Computed values

formula  system  functional  remark  result
amorphous Al2O3 with 7.2 OH per nm²  C atom (in C16H41N4Ta; bonded to 3 H and C; one of 9 alike) of reacted Ta(NtBu)(NEt2)3 (turned into C16H41N4Ta (with H2 from the slab, on O)), coverage 0.45 per nm²  r2SCAN on r2SCAN+rVV10 geometries  one small patch, and a learned potential made the glass; the surface is metastable, as it has a lower form; other products may be lower  atoms-in-molecules (AIM) charge on C in the ground state 0.03 e; q_Bader(C) with the core hole (hole charge included) -1.08 e; change in adsorbate Bader electron population from the ground state to the core-hole state (overestimates electron transfer) 0.10; initial-state C 1s CLS range over like atoms (max − min) 0.71 eV
4H-carborundum  aluminum–boron complex (Al_Si–B_Si), 4H polytype, charge 0, on the Si site with 4 C at 1.88 to 1.89 Å and the Si site with 4 C at 1.89 to 1.90 Å, atom: C with 1 B at 1.60 Å, 2 Si at 1.88 Å and 1 Al at 2.05 Å, 1.6 Å from the defect  r2SCAN  -  QTAIM atomic charge of C in the ground state -2.56 e; change in C Bader charge relative to the perfect crystal 0.17 e
bare Co(0001) surface  C atom (bonded to H, 2 C and Mg; one of 3 alike) of intact adsorbed MgCp2, surface coverage 1.19 nm⁻²  r2SCAN on r2SCAN+rVV10 geometries  partly dissociated, with a bond stretched by over 18%; at best metastable, as a reacted form is lower  atoms-in-molecules (AIM) charge on C in the ground state -0.23 e; q_Bader(C) with the core hole (hole charge included) -1.32 e; change in adsorbate Bader electron population from the ground state to the core-hole state (overestimates electron transfer) 0.67
α-cristobalite SiO2(101) with 4.9 single silanols per nm²  C atom (in C5H7CuO2; bonded to H and 2 C) of the adsorbed product of the step O-H* + Cu(acac)2 → O-Cu(acac)* + Hacac, coverage 0.61 per nm²  r2SCAN on r2SCAN+rVV10 geometries  the product may have lower forms  atoms-in-molecules (AIM) charge on C in the ground state 0.06 e; q_Bader(C) with the core hole (hole charge included) -1.28 e; change in adsorbate Bader electron population from the ground state to the core-hole state (overestimates electron transfer) 0.18
structurally distorted (100)-oriented cubic TaN with a bare surface  C atom (bonded to 3 H and C; one of 4 alike) of intact adsorbed Hf(NEtMe)4, surface coverage 0.65 nm⁻²  r2SCAN on r2SCAN+rVV10 geometries  the thin slab distorts; the surface is metastable, as it has a lower form; the hole is probably overscreened in this small cell; a charge-transfer final state, so the main line may lie higher  q_Bader(C) with the core hole (hole charge included) -1.19 e; change in adsorbate Bader electron population from the ground state to the core-hole state (overestimates electron transfer) 0.83
clean (111) facet of bixbyite-structured In₂O₃  C atom (bonded to O and 2 C) of intact adsorbed acetylacetone (enol), surface coverage 0.56 nm⁻²  r2SCAN on r2SCAN+rVV10 geometries  at best metastable, as a reacted form is lower  atoms-in-molecules (AIM) charge on C in the ground state 0.52 e; q_Bader(C) with the core hole (hole charge included) -0.57 e; change in adsorbate Bader electron population from the ground state to the core-hole state (overestimates electron transfer) 0.24
(NH₂ + H)/Si(100)-(2×1) (one pair per dimer, all NH₂ on one side of the row)  C atom (in C5H2F6O2; bonded to 3 F and C; one of 2 alike) of reacted hexafluoroacetylacetone (enol) (inserted into a surface Si-Si bond), surface coverage 0.85 nm⁻²  r2SCAN on r2SCAN+rVV10 geometries  other products may be lower  atoms-in-molecules (AIM) charge on C in the ground state 1.84 e
am-HfO₂ with a surface OH concentration of 6.7 per nm²  C atom (bonded to 3 H and Si; one of 2 alike) of intact adsorbed SiMe2Cl2, surface coverage 0.84 nm⁻²  r2SCAN on r2SCAN+rVV10 geometries  one small patch, and a learned potential made the glass; at best metastable, as a reacted form is lower; a bond of the surface opens  atoms-in-molecules (AIM) charge on C in the ground state -0.76 e; q_Bader(C) with the core hole (hole charge included) -1.42 e; change in adsorbate Bader electron population from the ground state to the core-hole state (overestimates electron transfer) 0.12
clean anatase TiO₂(101)  C atom (bonded to O and 2 C, and to O of the surface) of intact adsorbed hexafluoroacetylacetone (enol), surface coverage 0.86 nm⁻²  r2SCAN on r2SCAN+rVV10 geometries  at best metastable, as a reacted form is lower  atoms-in-molecules (AIM) charge on C in the ground state 1.14 e; q_Bader(C) with the core hole (hole charge included) -0.01 e; change in adsorbate Bader electron population from the ground state to the core-hole state (overestimates electron transfer) 0.62
clean monoclinic ZrO₂(1̄11) surface  C atom (bonded to 3 H and Ga, and to Zr of the surface) of intact adsorbed GaMe3, surface coverage 0.75 nm⁻²  r2SCAN on r2SCAN+rVV10 geometries  -  atoms-in-molecules (AIM) charge on C in the ground state -0.55 e; q_Bader(C) with the core hole (hole charge included) -1.29 e; change in adsorbate Bader electron population from the ground state to the core-hole state (overestimates electron transfer) 0.15
pristine (0001) facet of β-phase Si₃N₄  C atom (bonded to 3 H and N; C-N 1.44 Å; one of 2 alike) of intact adsorbed Ti(NMe2)4, surface coverage 0.67 nm⁻²  r2SCAN on r2SCAN+rVV10 geometries  the surface is metastable, as it has a lower form; at best metastable, as a reacted form is lower  atoms-in-molecules (AIM) charge on C in the ground state 0.43 e; q_Bader(C) with the core hole (hole charge included) -0.72 e; change in adsorbate Bader electron population from the ground state to the core-hole state (overestimates electron transfer) 0.25; initial-state C 1s CLS range over like atoms (max − min) 0.46 eV
bare Mo(110)  C atom (bonded to 2 H, N and C; one of 6 alike) of intact adsorbed Ta(NtBu)(NEt2)3, coverage 0.65 per nm²  r2SCAN on r2SCAN+rVV10 geometries  -  atoms-in-molecules (AIM) charge on C in the ground state 0.37 e; q_Bader(C) with the core hole (hole charge included) -0.77 e; change in adsorbate Bader electron population from the ground state to the core-hole state (overestimates electron transfer) 0.60; initial-state C 1s CLS range over like atoms (max − min) 0.55 eV